GAM predicts that Ra2PdO3 [Immm] has an electronic DOS in a window of about ±0.4 eV centered on the Fermi energy of 0.362 states/eV per atom.